Calculated properties

formula & space group & system & method & result \\
\hline
TiNiAgAl & F-43m & - & r2SCAN+rVV10 & DOS within ~0.2 eV of E_F 0.514 states/eV per atom; mean carrier speed at the Fermi energy 2.338 10⁵ m/s \\
NbMo2Se4Te2 & P-6m2 & +1.6% uniaxial strain along [11-20], other dimensions held & r2SCAN+D3(BJ) & DOS within ~0.2 eV of E_F 0.278 states/eV per atom; spin polarization around the Fermi energy -3.12 %; largest local magnetic moment (spin contribution) 0.392 Bohr magnetons; ΔE vs. the undeformed cell 2.012 meV atom⁻¹; tension-positive uniaxial stress 1.563 GPa \\
orthorhombic Si₂CGe & #26 & -0.5% equibiaxial strain in (100) & r2SCAN-L & DOS within ~0.2 eV of E_F 0.059 states/eV per atom; ΔE vs. the undeformed cell 0.826 meV atom⁻¹; average in-plane stress (tensile positive) -1.594 GPa \\
tetragonal RhRu₄ & #87 & - & DFT-LDA & DOS within ~0.2 eV of E_F 0.999 states/eV per atom \\
Ni2B & P63/mmc & - & DFT (PBEsol) & DOS within ~0.2 eV of E_F 0.629 states/eV per atom; G_Hill 65.62 GPa; Young's modulus (Voigt–Reuss–Hill average) 179.7 GPa; elastic modulus C11 272.1 GPa; elastic modulus C12 179.8 GPa; elastic modulus C13 200.6 GPa \\
1T-NbTe₂ & #164 & uniaxially strained by -2.4% along [112̄0], zero transverse strain & TASK & DOS within ~0.2 eV of E_F 0.574 states/eV per atom; mean carrier speed at the Fermi energy 5.000 10⁵ m/s \\
orthorhombic Zn₂ZrHf₅O₂ & #38 & at a pressure of 8 GPa & DFT (PBEsol) & DOS within ~0.2 eV of E_F 0.633 states/eV per atom \\
Hf3Zr3NiSb2 & P-62m & - & mBEEF & DOS within ~0.2 eV of E_F 0.690 states/eV per atom \\